Ag2InAlO4 (P-3m1) by DFT-r2SCAN => net magnetization 0.00 μB/atom
La3Y5Mg4Te4Se12 (Pm) by DFT-HSE06 => V/N 31.2 Å³ per atom
(11-1) Ge7PoO16 surface (P2) by DFT-r2SCAN => surface energy per unit area 0.46 J/m²
Ca3Pd15Ag2 (Cmmm) by DFT-r2SCAN => shear modulus μ 38 GPa, Young's modulus E 104 GPa